Computed values

We ran r2SCAN molecular dynamics on the recoil ejection of F from the surface of initially bare TiN(100), then modified (N replaced by 3 F: 5.6 per nm²) (kick along the outward normal to the F atom, which has 3 F-Ti bonds to the surface and lies 2.81 Å below the highest atom, 0.71 nm² cell at 0 K, one trajectory after a recoil of 10.77 eV) and found that its force pulling the F back (at 47.58 fs) is 0.86 eV/Å, its force pulling the F back (at 56.26 fs) is 0.71 eV/Å, its force pulling the F back (at 67.34 fs) is 0.50 eV/Å, its force pulling the F back (at 77.07 fs) is 0.38 eV/Å and its force pulling the F back (at 89.36 fs) is 0.24 eV/Å.